First-principles data

Formula	Symmetry	Theory	Formation energy per atom [eV atom⁻¹]
VAuGa intermetallic	No. 129	r²SCAN	-0.20